crystal, case, theory, remark, result
amorphous SiBCN with 8% H (modelled as Si28B24N54C8H10), "reaction B-C + CH3OH → B-OCH3 + H-C of one molecule with one B-C bond, at one 1.6 Å bond picked as typical, with the attacked B bonded to 2 N and 1 C, and the leaving C to 2 B and 2 Si at angles of 92°, 118° and 121° to the bond", r2SCAN+rVV10, "barely checked against measurements; the glass is a bond-switching model; other bonds change too; this glass's gap and easiest reactions may be those of defects; probably about 0.2 eV too low, to judge by coupled cluster on molecules; includes the molecule's move from another atom, where it may react more easily", activation barrier (from the molecule's lowest state beside the bond) 3.41 eV
F-terminated bixbyite In2O3(111) (3.4 F nm⁻²), "ligand transfer F* + SiCl2(CH3)2 → Cl* + SiFCl(CH3)2, which hands Cl to a top In atom (originally bonded to 3 O and 3 F), in-plane supercell area: 1.78 nm2", r2SCAN+rVV10, this method missed its lab check on barriers; the reagent may bind far more strongly at the surface's O, activation barrier (from the adsorbed state) 0.78 eV
α-cristobalite SiO2(101) with 4.9 single silanols per nm², "reaction O-SbCl2* + H2O + H2O → O-SbCl(OH)* + HCl + H2O (co-reactant's ligand exchange; following O-H* + SbCl3 → O-SbCl2* + HCl; the grafted Sb is bonded to one O of the surface), 1.63 nm² cell", ωB97M-V//r2SCAN+rVV10, r2SCAN+rVV10 missed its lab check on barriers; the saddle may be that of another motion, "activation barrier (from the adsorbed state) 0.73 eV; transition-state energy (relative to the separated reactants) -0.43 eV; reverse barrier (from an intermediate) 0.45 eV; overall barrier (largest rise from any state to a later one, desorption included) 1.70 eV"
glassy HfAl2O5, "reaction Al-O + H2 → Al-H + H-O of one molecule with one Al-O bond, at the bond with the lowest TS energy found", rev-vdW-DF2 on r2SCAN+rVV10 geometries, "barely checked against measurements; a learned potential made the glass; probably about 0.2 eV too low, to judge by coupled cluster on molecules; the search is unsure in glasses with a metal", activation barrier (from the molecule's lowest state beside the bond) 0.28 eV
clean Ge(111)-2×2 with adatoms, "reaction Ga(CH3)3(g) → Ga(CH3)2* + CH3* (dissociative adsorption; Ga(CH3)2 goes to the Ge rest atom and CH3 to the Ge adatom) at an adatom and the nearest rest atom (bare Ge and bare Ge), 1.66 nm² cell", r2SCAN+rVV10, this method missed its lab check on barriers, activation barrier (from the adsorbed state) 0.34 eV; transition-state energy (relative to the separated reactants) -0.51 eV; reverse barrier 0.95 eV; overall barrier (largest rise from any state to a later one) 0.34 eV
β-Si3N4(0001) with surface group densities of 6.0 nm⁻² for NH2 and 6.0 nm⁻² for NH, "etch step (*N)2(*NH)SiF + HF(g) + MeOH(g) → (*N)2SiF2···*NH2 + CH3OH(g) (HF adding across the Si-N back bond (to *NH), with MeOH as the proton's relay), lateral cell size: 1.50 nm²", HSE06-D3(BJ)//r2SCAN+rVV10, r2SCAN+rVV10 missed its lab check on barriers; a higher saddle may lie on the way, "activation barrier (from the adsorbed state) 1.41 eV; transition-state energy (relative to the separated reactants) 0.00 eV; reverse barrier (from the adsorbed products) 0.38 eV; overall barrier (largest rise from any state to a later one, desorption included) 1.65 eV"
amorphous HfO2 with 6.7 F/nm², "ligand transfer F* + Sn(acac)2 → acac* + SnF(acac), which hands acac to a top Hf atom (originally bonded to 5 F and 1 O), in-plane supercell area: 1.19 nm2", rev-vdW-DF2//r2SCAN+rVV10, "r2SCAN+rVV10 missed its lab check on barriers; a higher saddle may lie on the way; a lower path may exist; one patch of a glass that a learned potential made; the saddle may be that of another motion; the surface is metastable, as it has a lower form", activation barrier (from the adsorbed state) 0.60 eV; transition-state energy (relative to the separated reactants) -0.81 eV; reverse barrier (from an intermediate) 0.53 eV
silicon (110) passivated with hydrogen except at the sites involved, "reaction Si(SiH3)4(g) → Si(SiH3)3* + SiH3* (dissociative adsorption) at two bonded surface atoms (bare Si and bare Si), computational cell spanning 1.25 nm^2", r2SCAN+rVV10, this method missed its lab check on barriers, activation barrier (from the adsorbed state) 0.58 eV; transition-state energy (relative to the separated reactants) -0.11 eV; reverse barrier 2.23 eV; overall barrier (largest rise from any state to a later one) 0.58 eV
unpassivated Cu(110) surface, "reaction ZnEt2 → ZnEt* + Et* (dissociative adsorption), 1.08 nm² simulation cell", RPBE//r2SCAN+rVV10, r2SCAN+rVV10 missed its lab check on barriers, activation barrier (from the adsorbed state) 0.10 eV; transition-state energy (relative to the separated reactants) 0.08 eV; reverse barrier 0.38 eV
a-InGaZnO4 surface with an areal OH density of 6.9 × 10¹⁴ cm⁻², "reaction O-H* + GaCl3 → O-GaCl2* + HCl (first ligand exchange), computational cell spanning 1.16 nm^2", HSE06-D3(BJ)//r2SCAN+rVV10, r2SCAN+rVV10 missed its lab check on barriers; one patch of a glass that a learned potential made, "activation barrier (from the adsorbed state) 1.18 eV; transition-state energy (relative to the separated reactants) -1.06 eV; reverse barrier (from an intermediate) 0.33 eV; overall barrier (largest rise from any state to a later one, desorption included) 1.32 eV"
otherwise clean GaP(110), "reaction C2H5* → H* + C2H4(g) (β-hydride elimination; the group's β H atom goes to a surface P atom that is bonded to its site) at two bonded surface atoms (Ga-C2H5 and bare P), 1.25 nm² cell", r2SCAN+rVV10, not checked against measurements, "activation barrier 1.12 eV; reverse barrier (from the adsorbed products) 0.50 eV; overall barrier (largest rise from any state to a later one, desorption included) 1.20 eV"
"Si0.5Ge0.5(100) with mixed Si-OH/Ge-H dimer termination, on alternate sides of the row", "etch step (*GeH)(*Si)2Si(OH) + HBr(g) → (*GeH)(*Si)SiBr(OH) + *SiH (HBr breaking the Si-Si back bond), site Si initially bonded to O (1.66 Å), Si (2.35 Å), Si (2.37 Å) and Ge (2.47 Å), 1.22 nm² cell", rev-vdW-DF2//r2SCAN+rVV10, r2SCAN+rVV10 missed its lab check on barriers; a lower path may exist; one random arrangement of the alloy; other bonds change too, activation barrier (from the adsorbed state) 1.28 eV; transition-state energy (relative to the separated reactants) 0.85 eV; reverse barrier 1.36 eV
hydroxylated m-ZrO2(001) slab carrying 7.5 bridging OH groups per square nanometre, "reaction O-H* + ZnEt2 → O-ZnEt* + C2H6 (first ligand exchange), computational cell spanning 1.07 nm^2", RPBE//r2SCAN+rVV10, r2SCAN+rVV10 missed its lab check on barriers, "activation barrier (from the adsorbed state) 0.42 eV; transition-state energy (relative to the separated reactants) 0.95 eV; reverse barrier (from the adsorbed products) 2.04 eV; overall barrier (largest rise from any state to a later one, desorption included) 0.95 eV"
"hydroxylated α-Al2O3(0001), with 15.3 bridging OH per nm²", "reaction O-H* + O-Zr(NEtMe)3* → (O)2Zr(NEtMe)2* + HNEtMe (later ligand exchange; following O-H* + Zr(NEtMe)4 → O-Zr(NEtMe)3* + HNEtMe; the grafted Zr is bonded to one O and two OH of the surface), computational cell spanning 1.37 nm^2", r2SCAN+rVV10, this method missed its lab check on barriers, activation barrier 0.04 eV; reverse barrier (from the adsorbed products) 0.27 eV
MgCl2(10-14), "ligand transfer Cl* + CH3COOH → CH3COO* + HCl, which hands CH3COO to a top Mg atom (originally bonded to 5 Cl), in-plane supercell area: 1.56 nm2", RPBE//r2SCAN+rVV10, r2SCAN+rVV10 missed its lab check on barriers, "activation barrier (from the adsorbed state) 0.94 eV; transition-state energy (relative to the separated reactants) 0.36 eV; reverse barrier (from the adsorbed products) 0.05 eV; overall barrier (largest rise from any state to a later one, desorption included) 0.94 eV"
otherwise H-covered cubic SiC(001)-2×1 (3C polytype), "reaction SiHCl3(g) → SiCl3* + H* (dissociative adsorption) at the two atoms of one dimer (bare Si and bare Si), 1.52 nm² simulation cell", rev-vdW-DF2//r2SCAN+rVV10, r2SCAN+rVV10 missed its lab check on barriers, activation barrier (from the adsorbed state) 0.40 eV; transition-state energy (relative to the separated reactants) -0.06 eV; reverse barrier 2.60 eV; overall barrier (largest rise from any state to a later one) 0.40 eV
(10-10)-oriented AlN functionalized with a single NH2 at every surface Al site and a single H at every surface N site, "reaction N-H* + AlH3(NEtMe2) → N-AlH2(NEtMe2)* + H2 (first ligand exchange), computational cell spanning 0.93 nm^2", RPBE//r2SCAN+rVV10, r2SCAN+rVV10 missed its lab check on barriers; a higher saddle may lie on the way, activation barrier (from the adsorbed state) 1.06 eV; transition-state energy (relative to the separated reactants) 1.06 eV; reverse barrier (from the adsorbed products) 0.93 eV
otherwise adsorbate-free InN(10-10) surface, "reaction SiH3* + H* → SiH2* + H2(g) (elimination from an adsorbed fragment; the group's H leaves with the other site's H) at two bonded surface atoms (In-H and N-SiH3), 1.61 nm² simulation cell", HSE06-D3(BJ)//r2SCAN+rVV10, not checked against measurements; no saddle was found, activation barrier 2.24 eV
"diamond(001) (2×1), H-covered apart from the site", "reaction F* + H* → HF(g) (recombinative desorption) at the two atoms of one dimer (C-F and C-H), 1.01 nm² simulation cell", r2SCAN+rVV10, this method missed its lab check on barriers, activation barrier 3.43 eV; reverse barrier (from the adsorbed products) 0.73 eV
bare TiO2(101) (anatase), "reaction MoO2Cl2 → MoO2Cl* + Cl* (dissociative adsorption), 1.16 nm² simulation cell", rev-vdW-DF2//r2SCAN+rVV10, r2SCAN+rVV10 missed its lab check on barriers; a lower path may exist, activation barrier (from the adsorbed state) 0.18 eV; overall barrier (largest rise from any state to a later one) 0.18 eV
Ta(110) at a terrace loading of 7.3 F/nm², "etch step *TaOF + *F → TaOF2(g) (the Ta is an adatom, and takes F from the terrace), in-plane supercell area: 1.23 nm2", RPBE//r2SCAN+rVV10, not checked against measurements; a higher saddle may lie on the way; its electronic state is in doubt, activation barrier 0.86 eV; reverse barrier (from the adsorbed products) 0.68 eV
clean In0.5Ga0.5As(110) surface, "etch step *AsH + HF(g) → F (on 1 Ga) + *AsH-H (HF splitting its H-F bond; once the site has reacted with 1 HF), lateral cell size: 1.46 nm²", rev-vdW-DF2//r2SCAN+rVV10, not checked against measurements; a lower path may exist; the alloy is an ordered stand-in, activation barrier (from the adsorbed state) 1.33 eV; transition-state energy (relative to the separated reactants) 0.37 eV; reverse barrier 0.33 eV
bare wurtzite ZnO(10-10), "ligand transfer O* + SiF4 → O-SiF3* + F*, which hands F to a top Zn atom (originally bonded to 3 O), 1.34 nm² cell", RPBE//r2SCAN+rVV10, not checked against measurements; a higher saddle may lie on the way; the saddle covers only a later part of the step, activation barrier (from the adsorbed state) 0.37 eV; transition-state energy (relative to the separated reactants) -0.36 eV
unmodified (001) face of monoclinic-phase WO3, "etch step CCl4(g) → CCl3 (near the surface, with no covalent bond to it) + Cl (on 1 W), where the CCl3 is held as a cation (CCl4 breaking its C-Cl bond), in-plane supercell area: 1.08 nm2", HSE06-D3(BJ)//r2SCAN+rVV10, not checked against measurements; the saddle may be that of another motion, activation barrier (from the adsorbed state) 1.57 eV; transition-state energy (relative to the separated reactants) 0.97 eV; reverse barrier 0.33 eV; overall barrier (largest rise from any state to a later one) 1.57 eV